Simulation summary

Task: estimate the DFT (r2SCAN) result for langasite-type calcium gallogermanate.
Answer: modulus of elasticity in shear 50 GPa and Young's modulus E 132 GPa

Q: What does r2SCAN+U give for triclinic CaV$_{13}$O$_{18}$ in P1?
A: The modulus of elasticity in shear is 80 GPa and the Young's modulus E is 200 GPa.